Calculated properties

When Ti2S4Br3Cl (P1, no. 1) is calculated with rVV10, the mean atomic volume is 23.7 A^3/atom.
We ran HSE06+D3 on TeBr3 (Cm, no. 8) (at 0.5 GPa) and found that its mean atomic volume is 34.4 A^3/atom.
When AgHg2InSe4 (I-42m) is calculated with MS0, the mean atomic volume is 28.6 A^3/atom.
We ran HSE06 on Zn2GaPN4 (I-4) and found that its average electron effective mass is 0.31 m_e.